Computed values

crystal; space group; method; result
CuInO5P; #62; r2SCAN; "rms displacement at 298 K (P, a) 0.074 Å; rms displacement at 298 K (P, b) 0.069 Å; rms displacement at 298 K (P, c) 0.061 Å; rms displacement at 298 K (O, a) 0.101 Å; rms displacement at 298 K (O, b) 0.107 Å; rms displacement at 298 K (O, c) 0.083 Å"
SrBa5Te6; #12; r2SCAN+rVV10; "rms displacement at 298 K (Te, a) 0.115 Å; rms displacement at 298 K (Te, b) 0.115 Å; rms displacement at 298 K (Te, c) 0.115 Å"
Mn3NiCu2O8; #166; r2SCAN+U; "rms displacement at 298 K (Cu, c) 0.085 Å; rms displacement at 298 K (Cu, perpendicular to c) 0.086 Å; rms displacement at 298 K (Ni, c) 0.060 Å; rms displacement at 298 K (Ni, perpendicular to c) 0.072 Å; rms displacement at 298 K (Mn, c) 0.064 Å; rms displacement at 298 K (Mn, perpendicular to c) 0.061 Å"
SnKAsS5; #55; r2SCAN+rVV10; "rms displacement at 298 K (K, a) 0.235 Å; rms displacement at 298 K (K, b) 0.213 Å; rms displacement at 298 K (K, c) 0.182 Å; rms displacement at 298 K (Sn, a) 0.145 Å; rms displacement at 298 K (Sn, b) 0.133 Å; rms displacement at 298 K (Sn, c) 0.110 Å"